Calculated properties

Crystal, Symmetry, Case, Theory, Remark, Energy of substitution [eV]
ordered ZnS0.125Se0.875, "P3m1, #156", "Cl dopant on a Se site (Cl(Se)) (site 3 of 7), 1 out of 21", DFT-r2SCAN, -, 1.58
Zr5SnSb2, "C2/c, #15", "In dopant on a Sn site (In(Sn)), 1 out of 4", DFT-PBEsol, -, 0.47
MgSnZn2O4, "Cm, #8", "Ga dopant on a Zn site (Ga(Zn)) (site 2 of 2), 1 out of 8", DFT-PBEsol, -, -0.10
Hf3Zr4TaN8, "R-3m, #166", "Pb dopant on a Zr site (Pb(Zr)) (site 1 of 2), 1 out of 8", DFT-PBEsol, -, 6.49
In4PAsSb2, "I-42m, #121", "Mg dopant on an In site (Mg(In)), 1 out of 16", DFT-PBEsol, doubtful, -0.13
Cs2PdBi2, "C2/c, #15", "K dopant on a Cs site (K(Cs)) (18-fold site), 1 out of 12", rev-vdW-DF2, doubtful: it includes the strain energy of another functional's geometry, 0.32
"lead(II,IV) oxide", "P42/mbc, #135", "Tl dopant on a Pb site (Tl(Pb)) (3-fold site), 1 out of 12", DFT-PBEsol, -, 1.76
ScAgSe2, "R3m, #160", "Te dopant on a Se site (Te(Se)) (6-fold site), 1 out of 14", DFT-r2SCAN, -, 0.68
Hf4AuZnC2, "P-6m2, #187", "B dopant on a C site (B(C)), 1 out of 8", r2SCAN+D3(BJ)-ATM, -, 1.26
Sr2Pt3Sn, "R-3m, #166", "Ba dopant on a Sr site (Ba(Sr)), 1 out of 8", r2SCAN+rVV10, doubtful: it includes the strain energy of another functional's geometry, 0.33
Ta3Cu, "Pm-3n, #223", "Zr dopant on a Ta site (Zr(Ta)), 1 out of 24", DFT-r2SCAN, -, 0.00
Zr6NbMoC8, C2/m, "P substituting for C (site 2 of 4), 1 in 24", r2SCAN+SOC, doubtful: it includes the strain energy of another functional's geometry, 0.22